- La3InC(111) surface [Pm-3m], La3In termination above C: DFT (r2SCAN) work function φ 3.01 eV
- LuV0.5Mn0.5O3 [Pnma], statistically disordered mixed crystal: r²SCAN+U mean absolute spin magnetic moment within Mn atomic spheres 3.48 μB, mean absolute spin magnetic moment within V atomic spheres 1.42 μB
- rhombohedral LaAlO3 [R-3c], N on O's site next to a vacancy of Al: DFT (r2SCAN) lowest calculated energy vs. the NN pair (charge -4, separation 4.14 Å) -0.63 eV, lowest calculated energy vs. the NN pair (charge -4, separation 4.34 Å) -0.65 eV, lowest calculated energy vs. the NN pair (charge -4, separation 4.35 Å) -0.64 eV
- Cd2GeP4 [Pnma], V_Ge: r²SCAN with HSE06 band edges (remark: further charges may be stable) trap level E_t − E_v (2+/0) 0.30 eV, trap depth E_c − E_t (2+/0) 0.97 eV, acceptor ionization energy (0/-) 1.10 eV, trap depth E_c − E_t (0/-) 0.16 eV, trap level E_t − E_v (-/2-) 1.24 eV, trap depth E_c − E_t (-/2-) 0.03 eV
- GaGeAsS [P3m1]: r²SCAN+rVV10 calculated monolayer band gap 1.87 eV, calculated E_g,dir (monolayer) 1.92 eV
- hollandite KCr4O8(001) surface, KCr4O8 termination above KCr4O8: DFT (r2SCAN) mean of the two principal surface stresses (tension positive) -1.5 N/m
- CeAu4Si2(110) surface [Cmmm], half a plane of Ce termination above Au: DFT (r2SCAN) site-projected magnetic moment of the outermost Ce atoms 1.08 μB
- LiBiF4(112) surface [I4_1/a], F termination above 2 F, from the bulk band edges: hybrid DFT (HSE06) ionization potential 8.49 eV
- Sr5As3H(10-11) surface [P6_3/mcm], half a plane of Sr2H termination above As: r²SCAN+rVV10 γ_surf 0.82 J/m^2
- Sb2S3 [C2/m], diffusion of interstitial sulfur, path: the easiest: HSE06 on a learned potential's paths migration barrier E_m 0.55 eV
- LaCF [C2/m], (010) surface, ending in LaCF over LaCF: DFT (r2SCAN) displacement of surface lanthanum atoms away from the middle of the slab -0.26 Å, displacement of surface carbon atoms away from the middle of the slab 0.01 Å, displacement of surface fluorine atoms away from the middle of the slab -0.01 Å
- BaSrO2 [R-3m], V_O: r²SCAN with HSE06 band edges (remark: further charges may be stable) trap level E_t − E_v (2+/+) 2.60 eV, trap depth E_c − E_t (2+/+) 1.40 eV